Simulation summary

In3Ga3P2As4 (P3m1)
functional: DFT-PBEsol
heat of formation: -0.23 eV per atom

Cr2AuSe4 (Fd-3m)
functional: WC
density of states within about 0.4 eV of the Fermi energy: 0.391 states/eV per atom
electron spin polarization in an energy window around EF: 55.95 %
largest atomic spin magnetic moment: 2.777 Bohr magnetons

Pb3HgTe4 (P4/mmm), P = 6 GPa
functional: DFT-HSE06
computed band gap Eg: 0.00 eV

Au2InBi (P4/mmm), -1.5% [100] uniaxial strain
functional: HSEsol
remark: doubtful: the k-mesh, or the interpolation on it, may be too coarse
volume: 23.8 Å³ per atom

AlAu3O6 (C2/m), +1% [010] uniaxial strain
functional: DD-r²SCANH
computed band gap Eg: 2.27 eV

CaAg2Sn2 (I4/mmm)
functional: r²SCAN-L
density of states within about 0.2 eV of the Fermi energy: 0.353 states/eV per atom

Mo5Rh3Ni2 (Cm), P = 10 GPa
functional: vdW-DF2
density of states within about 0.2 eV of the Fermi energy: 0.898 states/eV per atom

Fe3Co4Pt3 (P3m1)
functional: DFT-r2SCAN
net spin moment: 1.70 μ_B/atom

GaCdBi2 (Fm-3m)
functional: rMS-RPBEl
remark: doubtful
density of states within about 0.2 eV of the Fermi energy: 0.469 states/eV per atom
mean magnitude of the group velocity on the Fermi surface: 9.987 10⁵ m/s

Fe2PtAgNi4 (P4/mmm)
functional: DFT-PBEsol
density of states within about 0.2 eV of the Fermi energy: 0.957 states/eV per atom
electron spin polarization in an energy window around EF: -67.30 %
largest atomic spin magnetic moment: 2.963 Bohr magnetons
spin-orbit-induced magnetic anisotropy energy (positive for an easy axis): -0.044 meV/atom
MAE density (easy axis if positive): -0.584 MJ/m³
orbital magnetic moment of the most magnetic element: 0.073 Bohr magnetons

ZnRhSi2 (P4/nmm)
functional: mBEEF
density of states within about 0.2 eV of the Fermi energy: 0.283 states/eV per atom

HfNiGe (P4/nmm), keeping the TaNiGe lattice
functional: DFT-r2SCAN
density of states within about 0.2 eV of the Fermi energy: 0.472 states/eV per atom